Computed values

BaBi4Ti4O15 (I4/mmm) by r²SCAN => in-plane (ab) electron effective mass 0.67 mₑ
RhBaS2 (Cmcm) by r2SCAN+rVV10 => μ_Rh 0.19 Bohr magnetons, μ_S 0.04 Bohr magnetons
RhAuSr2O6 (C2/m) by r²SCAN => net spin moment 0.0 μB/atom
Cu2SeS (I-42d) by r²SCAN => heat of formation -0.2 eV per atom
Ga3Ag5Ba2 (P-4m2) by r²SCAN => average QTAIM atomic volume of Ba 26.9 Å^3, average QTAIM atomic volume of Ag 23.7 Å^3, average QTAIM atomic volume of Ga 21.5 Å^3
Al2SnCl8 (C2/c) by r2SCAN+rVV10 => cell volume per atom 28 Å³ per atom
Zn2AgZr2 (P4/mbm) by r²SCAN => Zr 4d partial density of states at the Fermi level per eV per Zr atom 1.22, Ag 4d partial density of states at the Fermi level per eV per Ag atom 0.080, Zn 3d partial density of states at the Fermi level per eV per Zn atom 0.021
MgP4O11 (P21/c) by r2SCAN shifted to the HSE06 gap => absorption threshold for vertical transitions at α = 1 μm⁻¹ 8.18 eV, theoretical energy difference ΔE (absorption onset minus band gap) 0.88 eV, absorption threshold for vertical transitions at α = 10 μm⁻¹ 9.34 eV, coefficient of direct absorption for 589 nm light 0.00 per μm, ideal solar cell efficiency for a 0.5 μm thick absorber with direct absorption only 0.0 %
ZnAg2GeTe4 (I-4) by r2SCAN+rVV10 => shear elastic modulus 16.5 GPa, tensile modulus 44.5 GPa, Poisson ratio (ν) 0.35, ρ 5.98 g/cm³, bulk modulus −V(∂P/∂V) 48.8 GPa, universal anisotropy index A^U 0.90
BH3Se (Pmc21) by HSE => theoretical direct band gap 5.55 eV, theoretical fundamental gap including spin–orbit effects 5.42 eV
MoK2O4 (C2/m) by r²SCAN => elastic constant C44 4.6 GPa, elastic constant C55 8.7 GPa, elastic constant C66 6.6 GPa, elastic constant C15 1.3 GPa, elastic constant C25 2.9 GPa, elastic constant C35 2.9 GPa
Sr2Pt4Zn3Ga (P-4m2) by r²SCAN => occupation n_5d per Pt atom 9.3, normalized first moment of the occupied Pt 5d projected density of states about E_F -3.23 eV, occupation n_3d per Zn atom 10, normalized first moment of the occupied Zn 3d projected density of states about E_F -7.29 eV, occupation n_4s per Ga atom 1.5, normalized first moment of the occupied Ga 4s projected density of states about E_F -6.53 eV
RbHg2MnCl8 (P-1) by r2SCAN+U+rVV10 shifted to the HSE06 gap => zero-frequency electronic refractive index 1.96, high-frequency dielectric constant ε_∞ 3.85, refractive index at 589 nm 2.08, zero-frequency electronic birefringence Δn(0) 0.178, birefringence at 589 nm 0.242, absorption threshold for vertical transitions at α = 1 μm⁻¹ 2.32 eV
LaPI (C2/m) by r2SCAN+rVV10 => minimum P–P interatomic distance 2.19 Å, NN La–P separation 2.92 Å, NN La–I separation 3.36 Å
alpha-BaHfP2O8 by r2SCAN shifted to the HSE06 gap => zero-frequency electronic refractive index 1.66, high-frequency dielectric constant ε_∞ 2.76, refractive index at 589 nm 1.68, zero-frequency electronic birefringence Δn(0) 0.036, birefringence at 589 nm 0.037, reciprocal dispersive power 63
AgS2O6F2 (P21/c) by r²SCAN => elastic constant C46 -1.7 GPa